When an O atom (bonded to 1 In, 1 Ga and 1 Zn; 2.63 Å from the defect) at interstitial H (charge -1; as H on metal; nearest metals In at 1.9 Å, Ga at 1.9 Å, Zn at 2.6 Å, Ga at 2.8 Å and Zn at 3.1 Å) in amorphous In-Ga-Zn oxide (In:Ga:Zn = 1:4:1) is calculated with r2SCAN (remark: such values missed their lab check; a learned potential made the glass; usually not the lowest form at this charge; includes a lasting rearrangement of the glass), the quadrupole coupling C_Q of ¹⁷O is 3.54 MHz and the field-gradient asymmetry η is 0.59.